First-principles data

PET-OMat-S (machine-learned potential) gives PdAuCu2In8 (I4/mmm) a bulk modulus of 58 GPa. r2SCAN predicts that As₄GeS₈ (F4̄3m, No. 216) has an onset of strong absorption (10 per μm) of 1.859 eV, a reflectance at 589 nm of 37.88 %, a refractive index at 589 nm of 4.089, an extinction coefficient at 589 nm of 0.657, a refractive index at 193 nm of 1.624 and an extinction coefficient at 193 nm of 2.133. LDA gives L12 Pd3Sn (Pm-3m) a shear modulus (Hill average) of 69.89 GPa, a Young's modulus (Hill average) of 187.2 GPa, an elastic constant C11 of 264.2 GPa, an elastic constant C12 of 159.6 GPa, an elastic constant C44 of 84.80 GPa and a Poisson's ratio (Hill average) of 0.340. r2SCAN gives CuMn₇N₂ (P4/mmm, No. 123) a lattice constant a of 3.950 Å, a lattice constant c of 7.983 Å, a density of 6.348 g/cm³ and a mean distance to the nearest neighbour of 2.140 Å. r2SCAN predicts that half-Heusler CoVGe has a bulk modulus of 193 GPa. r2SCAN predicts that Li₂RbCsTe₂ (P4mm, No. 99) has a volume of 34.4 Å³ per atom. HSE06 predicts that Ge3Si2C (P3m1) (+1.5% uniaxial strain along [0001]) has a calculated band gap of 0.00 eV. PET-OMAD-S (machine-learned potential) gives SnGeS2 (R-3m) an elastic constant C44 of 51.93 GPa, a Poisson's ratio (Hill average) of 0.301, a longitudinal speed of sound in a polycrystal of 4.501 km/s, a transverse speed of sound in a polycrystal of 2.402 km/s and an elastic Debye temperature of 288.6 K. rSCAN predicts that Mg₂BaP₂O₈ (P3̄, No. 147) ((0001) biaxial strain, ε_∥ = -3%, ε_⊥ = 0) has a calculated band gap of 5.70 eV. SCAN gives AlRuNb (Amm2, No. 38) an energy of formation of -0.45 eV per atom. PBEsol gives PbCs₂Cl₂At₂ (I4/mmm, No. 139) a volume of 43.6 Å³ per atom. MACE-MPA-0+D3(BJ) (machine-learned potential) predicts that TeSbCl (P3m1, No. 156) has a shear modulus (Hill average) of 9.37 GPa, a Young's modulus (Hill average) of 24.50 GPa, an elastic constant C11 of 47.26 GPa, an elastic constant C12 of 18.63 GPa, an elastic constant C13 of 11.67 GPa and an elastic constant C33 of 24.78 GPa. r2SCAN predicts that Ga2AlAs3 (Cm) has a volume of 22.8 Å³ per atom. PET-OMAD-S (machine-learned potential) gives Ni₂Sc₂Se₇ (Fd3̄m, No. 227) a longitudinal speed of sound in a polycrystal of 4.654 km/s, a transverse speed of sound in a polycrystal of 2.123 km/s and an elastic Debye temperature of 263.1 K. AM05 gives CoNiSi2 (Pmn21) a calculated band gap of 0.00 eV. r2SCAN+D3(BJ) predicts that Nb₃Te₂ (I4/mmm, No. 139) has an energy of formation of -0.41 eV per atom. optB88-vdW predicts that RuOCl2 (Immm) (at 6 GPa) has a calculated band gap of 0.00 eV. PET-OMat-S (machine-learned potential) predicts that MoW₂Ge₂Si₄ (Fmm2, No. 42) (under +1.5% shear between [001] and [100]) has an energy relative to the unstrained cell of 1.014 meV/atom and a shear stress of 1.520 GPa. BLYP predicts that BiGa₂Sr₂ (Cmmm, No. 65) (lattice parameters set to Sr₂Sn₂Bi values) has a density of states within about 0.2 eV of the Fermi level of 0.663 states/eV per atom. PET-OMat-S (machine-learned potential) gives CrNbHfN₃ (C2/m, No. 12) (remark: not the ground state) a volume of 10.7 Å³ per atom. MS0 gives CsLiHgTe2 (I-4m2) a volume of 34.1 Å³ per atom. r2SCAN predicts that Ga₄InP₄Sb (R3m, No. 160) (lattice parameters set to InAl₄P₄Sb values) has a mean distance to the nearest neighbour of 2.397 Å and a mean distance from the Ga site to its 4 nearest neighbours of 2.440 Å. SevenNet-l3i5 (machine-learned potential) predicts that Ag2MnI6 (Fm-3m) (remark: without LO-TO splitting) has a top optical phonon of 220 cm⁻¹. GFN1-xTB (tight binding) gives laitakarite (Bi₄Se₃) (uniaxially strained by +1.2% along [0001]) an energy relative to the unstrained cell of 0.445 meV/atom and a uniaxial stress, positive in tension of 0.426 GPa.